hybrid DFT (HSE06) predicts that an Ir interstitial defect (Ir<sub>i</sub>) in wurtzite gallium mononitride (charge 0, spin 1/2, about Cs symmetry, nucleus: Ga with 4 N at 1.91 to 2.06 Å and 1 Ir at 2.43 Å, 2.43 Å from the atom with the most spin, mean of 2 alike) (remark: the isotropic part lacks core polarization) has an A<sub>iso</sub>(⁶⁹Ga) of -102 MHz and a ⁶⁹Ga anisotropic hyperfine parameter b (A∥ = a + 2b) of 4.92 MHz.

r2SCAN+rVV10 predicts that a HfSSe (Se-Hf-S from the bottom) on HfS<sub>2</sub> bilayer in AbC AbC stacking (stacking listed bottom to top, anions in uppercase, layers strained to a common in-plane lattice constant) (remark: not checked against measurements) has a van der Waals gap (distance between facing atomic planes) of 3.080 Å, an electrostatic potential of the top vacuum region relative to the bottom one of 22.5 mV, a wavenumber of the rigid-layer shear mode of 15.8 cm-1, an out-of-plane rigid-layer mode frequency of 30.1 cm-1 and an electron transfer from the bottom layer to the top layer of 0.06 ×10¹² cm⁻².

HSE06 on r2SCAN geometries gives an O atom (bonded to 3 In and 1 Zn; 2.05 Å from the defect) at interstitial H (charge +1; as a hydroxyl; nearest metals In at 2.6 Å, In at 2.7 Å, In at 2.7 Å, In at 2.8 Å and In at 2.9 Å) in amorphous In-Zn-O with In:Zn = 1:1 (remark: such values missed their lab check; a learned potential made the glass) an electric quadrupole coupling constant C_Q of the O-17 nucleus of -2.92 MHz.

RPBE ΔSCF on r2SCAN+rVV10 geometries gives an N atom (in C5H4N; bonded to 2 C, and to Pt of the surface) of reacted pyridine (split into C5H4N (on O and Pt) and H (on Pt)) on p(2×2)-O/Pt(111) (0.25 ML, fcc hollow) (θ = 0.94 nm⁻²) (remark: its lab check passed, but had no case like this; other products may be lower) a N 1s binding energy (referenced to the Fermi level, calibrated to one measured line) of 398.70 eV.

HSE06 on r2SCAN geometries gives a Ga atom (neighbours O at 1.86, 1.86, 1.88, 2.09 and 2.14 Å; nearest metal Ga at 3.22 Å; 6.81 Å from the defect) at an O vacancy holding one H (charge 0; as H on metal; the missing O was bonded to 1 In and 2 Ga; nearest metals Ga at 1.7 Å, Ga at 1.7 Å, Zn at 2.9 Å, In at 3.4 Å and Zn at 3.5 Å) in a-InGaZnO<sub>4</sub> cooled at a rate of 270 × 10¹² K/s (remark: not checked against measurements; a learned potential made the glass; this method's Ga and In couplings were 30 to 70% too small in two measured radicals; the isotropic part lacks core polarization; this form is never the stable one in HSE06) a ⁶⁹Ga isotropic hyperfine coupling constant of 48.6 MHz, a principal ⁶⁹Ga hyperfine coupling constant of smallest magnitude of 46.5 MHz, a ⁶⁹Ga hyperfine tensor eigenvalue of second-largest magnitude of 46.6 MHz and a ⁶⁹Ga hyperfine principal value (largest in magnitude) of 52.6 MHz.

DFT (PBEsol) gives perovskite-type BaTiO<sub>3</sub> in which yttrium replaces 4 of the barium atoms and aluminum replaces 4 of the titanium atoms in 8 formula units (single quasirandom atomic arrangement, relaxed to σ<sub>ij</sub> = 0) (remark: not checked against measurements) a relative energy ΔE referenced to 0.5 perovskite BaTiO<sub>3</sub> and 0.5 perovskite YAlO<sub>3</sub> of 416.3 meV per formula unit.

HSE06-D3(BJ)//r2SCAN+rVV10 gives the etch step (*O)3SiF + HBr(g) → (*O)2SiBrF + *OH (HBr breaking the Si-O back bond) on amorphous SiO<sub>2</sub> with a surface OH density of 4.1 nm⁻² (Si site, starting coordination 1 F (1.58 Å) + 3 O (1.60, 1.61, 1.63 Å), rupture of the 1.63 Å bond, lateral cell area 1.45 nm²) (remark: r2SCAN+rVV10 missed its lab check on barriers; one patch of a glass that a learned potential made; one site of one small amorphous model; the reference surface relaxed to a lower form; the surface is metastable, as it has a lower form) an intrinsic activation barrier (referenced to the adsorbed reactants) of 1.31 eV, a transition-state energy relative to the separated reactants of 0.97 eV, a ΔE‡_rev of 1.64 eV and an overall barrier height (largest energy of any state relative to any preceding state) of 1.31 eV.

r2SCAN on r2SCAN+rVV10 geometries gives the reaction Si-F + H2S → Si-SH + HF of one molecule with one Si-F bond in FSG dielectric (SiOF) with [F] = 7 at.% (Si<sub>36</sub>F<sub>8</sub>O<sub>68</sub>) (one 1.58 Å bond taken as typical, bond lengths at the attacked Si: 1.58 Å to F and 1.61, 1.61, 1.61 Å to O, outgoing F attached to 1 Si) (remark: not checked against measurements; the glass is a bond-switching model) an initial-state energy (molecule next to the bond) referenced to the free gas and the bare glass of 1.07 eV.

optB86b-vdW on r2SCAN geometries gives Os diffusion via vacancies in cubic zirconium(IV) carbide in Fm-3m (substitutional on the C site, paired with V_C) (remark: not checked against measurements; activation energies built on it missed their lab check) a migration barrier in all three dimensions of 2.25 eV and an energy of the highest solute–vacancy exchange transition state above the lowest-energy solute–vacancy pair of 2.24 eV.

HISS predicts that interstitial Fe in alpha-Al2O3 in R-3c (net spin 2 μB at charge +2 and 3 μB at charge +1, in a metastable form at charge +2) (remark: a lower electronic state was found; such values missed their lab check) has an E<sub>em</sub> for electron capture at q = +2 (vertical, if radiative) of 3.06 eV, a Franck-Condon photoionization energy for electron release from charge +1 of 6.23 eV, a vertical emission energy for radiative hole capture at charge state +1 of 3.21 eV and an optical ionization energy (vertical) for hole detrapping from charge +2 of 6.38 eV.

HISS gives a Cu substitutional on Ga (Cu<sub>Ga</sub>) in zinc-blende gallium monoarsenide (N↑ − N↓ equivalent to 1 μB at q = -1 and 0 μB at q = -2) (remark: such barriers missed their lab check, and real ones can be far lower) a classical electron capture barrier at charge -1 from the configuration coordinate diagram of 1.90 eV, a Marcus electron-capture barrier, q = -1 of 2.14 eV and a Marcus activation energy for hole capture by the defect in charge state -2 of 0.48 eV.

transition-state theory on r2SCAN+rVV10 predicts that the ligand transfer F* + AlCl(CH3)2 → CH3* + AlFCl(CH3), which hands CH3 to a top Ti atom (originally bonded to 4 O and 2 F) on fluorinated anatase TiO<sub>2</sub>(101), with 10.3 F per nm² (1.16 nm² slab cell) (remark: this method missed its lab check on barriers; a higher saddle may lie on the way; the path was followed in a higher electronic state; the products lie above the transition state) has a log10 of the reaction rate per free site (s⁻¹) from the gas at 1 Torr and 150 °C of 0.3, a log10 of the reaction rate per free site (s⁻¹) from the gas at 1 Torr and 250 °C of 0.1 and a log10 of the reaction rate per free site (s⁻¹) from the gas at 1 Torr and 350 °C of -0.1.